Computed values

r2SCAN+rVV10 with HSE06 band edges run on rhombohedral barium titanate (11-20)/orthorhombic Sr2SnS4(010) heterojunction finished: valence-band offset (film minus the substrate) = -1.81 eV, conduction-band offset (film minus the substrate) = -1.73 eV